Computed values

Formula  Space group  System  Method  Remark  Result  measured
Ba4Ce3O9(O2)  P-1  -  r2SCAN  -  volume 17.3 Å³/atom  -
CaGdLuO4  Pnma, orthorhombic  -  r2SCAN  -  bulk modulus 117 GPa  -
HILa5Si2  I4/mcm, tetragonal  -  PBEsol  -  net magnetic moment 0.00 μB/atom  -
AlBeN5Si2Zn  P1, triclinic  -  r2SCAN  -  formation energy -1.24 eV/atom  -
B5C4K2N3  Amm2, orthorhombic  -  r2SCAN+rVV10  -  net magnetic moment 0.00 μB/atom  -
C3ScTa3  I4132, cubic  -  PBEsol  -  volume 12.5 Å³/atom  -
bismuth pyrotitanate  Ima2, orthorhombic  -  HSE06  -  calculated band gap 3.75 eV  Bi2Ti2O7 (Fd-3m): band gap = 3.0 eV
Ba4O7  I4/mmm, tetragonal  -  a fit to the RPA's screening (on r2SCAN's bands)  -  inverse range of the screening 1.37 Å⁻¹  -
AgGaSi3H2Br3  P-1  carriers: holes  HSE06  -  hole mass in HSE06, in the lightest direction 0.33 mₑ; assured density-of-states mass of the holes in HSE06 1.29 mₑ; complexity factor of the holes in HSE06 3.5; assured complexity factor of the holes in HSE06 3.5; least vertical distance from the holes' band to the next, near its edge, in HSE06 0.03 eV  -
AuAlTe2  I-42d  -  HSE06+D3  -  net magnetic moment 0.00 μB/atom  -
K24Ir8O33  Cmm2  -  r2SCAN  the magnetic order is undecided  net magnetic moment 0.00 μB/atom  -
AlC3Ti2W2  P63/mmc, hexagonal  -  r2SCAN  -  volume 11.8 Å³/atom  -
NbReO6  P21  -  r2SCAN+rVV10  -  density 6.34 g/cm³; energy above competing phases 85 meV/atom; cohesive energy 6.11 eV/atom  -
Cu2SeSiTe2  Cmc21, orthorhombic  -  r2SCAN+rVV10  -  formation energy -0.14 eV/atom  -
Fe10GaAl5  I422  -  r2SCAN  -  volume 12.6 Å³/atom  -
SnB4O7  P2/c  -  r2SCAN  -  volume 10.8 Å³/atom  -
TlCu3O2  R-3m  -  r2SCAN+U+rVV10  -  calculated least direct gap 1.35 eV  -
CuEr3Pd (11-20)  R3, rhombohedral  -  r2SCAN  -  surface energy 1.20 J/m2  -
V5S4  I4/m  -  HSE06  -  calculated least direct gap 1.05 eV  -
Cs2F6NaTl  Fm-3m, cubic  -  r2SCAN+rVV10  -  shear modulus 23 GPa; Young's modulus 59 GPa  -
As2Ge5Pt (103)  P-1, triclinic  -  r2SCAN+rVV10  -  surface energy 1.06 J/m2  -
brookite titanium(IV) oxide  -  -  G0W0@r2SCAN, before the exciton  -  calculated band gap by G0W0, before the exciton 3.92 eV  -
In2Ge2O7  Fd-3m  ion: H, by: interstitial, directions: 3  a search for hops corrected in HSE06 (with a learned potential, which alone relaxed some or all structures)  here with no correction for the supercell's size  migration barrier for interstitial H in all three directions, by HSE06 0.46 eV  -
LaO4TiTl  P4/nmm, tetragonal  -  r2SCAN+rVV10  -  volume 14.9 Å³/atom  -
FeGe2Sc (110)  Pbam, orthorhombic  -  r2SCAN  -  surface energy 1.20 J/m2  -
S2TbTl  R-3m, rhombohedral  -  r2SCAN+rVV10  -  volume 25.9 Å³/atom  -
CaO6SbTa  Pna21, orthorhombic  -  r2SCAN  -  density 6.53 g/cm³; energy above competing phases 11 meV/atom; cohesive energy 5.96 eV/atom  -
InNZr3  Cmcm, orthorhombic  -  r2SCAN+rVV10  -  net magnetic moment 0.00 μB/atom  -
NiIrP6  Pn-3  -  r2SCAN  -  largest atomic moment 0.41 μB; magnetisation 0.07 T; size of the spin polarisation at Fermi level 9 %; lead of parallel spins over the best other order 14 meV per magnetic atom  -
Al4BeNiO8 (01-15)  R-3m, rhombohedral  -  r2SCAN+U  -  surface energy 1.53 J/m2  -
Ge3Nb3O14  P-1, triclinic  -  r2SCAN  -  largest atomic moment 0.71 μB; magnetisation 0.00 T; lead of parallel spins over the best other order -2 meV per magnetic atom  -
SbSiTe3  R-3  -  r2SCAN+rVV10  -  shear modulus 14 GPa; Young's modulus 35 GPa  -